Computed values

| Compound | System | Functional | Remark | NQCC C_Q for Ga-71 [MHz] |
|---|---|---|---|---|
| a-InGaZnO4 at a low density of 5.53 g/cm³ | Ga atom (bonded to 4 O at 1.84 to 1.97 Å), pristine, quenched model 5 | HSE06 on r2SCAN geometries | such values missed their lab check; a learned potential made the glass | -24.9 |